DFT results

1. Ti7Nb2N9 (No. 225): r²SCAN bulk modulus B 303 GPa
2. A15 tungsten: r²SCAN bulk modulus B 316 GPa; vs measured: W (Im-3m): bulk modulus = 311 GPa (293 K)
3. NiTi2Te4 (No. 13): r²SCAN bulk modulus B 50 GPa
4. FeCoBe4 (No. 216): r²SCAN bulk modulus B 158 GPa
5. GaAlO3 (No. 148): r²SCAN bulk modulus B 245 GPa
6. CsGaOF2 (No. 57): r²SCAN bulk modulus B 24 GPa
7. AlIrF6 (No. 14): r²SCAN bulk modulus B 61 GPa
8. La3GeC (Pnma): r²SCAN bulk modulus B 60 GPa
9. YSc3C3 (No. 198): r2SCAN+rVV10 bulk modulus B 100 GPa
10. Y4NiS3 (No. 13): r²SCAN bulk modulus B 81 GPa
11. ScB2C (No. 55): r²SCAN bulk modulus B 201 GPa
12. alpha-lithium aluminate (No. 166): r²SCAN bulk modulus B 156 GPa
13. ThV2Si2N (No. 123): r²SCAN bulk modulus B 157 GPa
14. ZnCoSe2 (I-42d): r2SCAN+rVV10 bulk modulus B 67 GPa
15. Hg5CdZn2S8 (No. 111): r²SCAN bulk modulus B 63 GPa
16. LaHf2NbN4 (No. 11): r²SCAN bulk modulus B 219 GPa
17. Ti2TaC3 (No. 12): r²SCAN bulk modulus B 288 GPa
18. Bi2SeCl (No. 166): r2SCAN+rVV10 bulk modulus B 26 GPa
19. ZnGa2P2S (No. 31): r²SCAN bulk modulus B 83 GPa
20. Bi8Ge3O18 (No. 1): r²SCAN bulk modulus B 34 GPa
21. NaLiLa6Co4Zn2B4 (No. 99): r2SCAN+rVV10 bulk modulus B 41 GPa
22. MgCdSn2As4 (I-4): r2SCAN+rVV10 bulk modulus B 56 GPa
23. CaNbO3 (Pnma): GGA-PBEsol bulk modulus B 176 GPa
24. fluorite-type PtIn2: r²SCAN bulk modulus B 108 GPa
25. Li2Ni23O24 (P2/m): r2SCAN+U bulk modulus B 202 GPa
26. Lu2Mg3O6 (No. 15): r²SCAN bulk modulus B 124 GPa
27. L12 YAl3 (Pm-3m): LDA bulk modulus B 86 GPa
28. ordered Na1.5Li1.5Sb (No. 115): r2SCAN+rVV10 bulk modulus B 29 GPa
29. Cd6Zn(SH)S6Cl (No. 31): r²SCAN bulk modulus B 32 GPa
30. Cd2P3Cl (C2/c): r2SCAN+rVV10 bulk modulus B 53 GPa
31. Ge5O(AsO4)6 (No. 148): r2SCAN+rVV10 bulk modulus B 64 GPa
32. Pt5In3 (No. 160): r²SCAN bulk modulus B 143 GPa